Calculated properties

LDA+U run on Ca2O4Ti [No. 91] finished: theoretical bandgap energy = 3.56 eV
DFT (PBEsol) run on Ge2Si [No. 194] finished: V/N = 17.1 Å³ per atom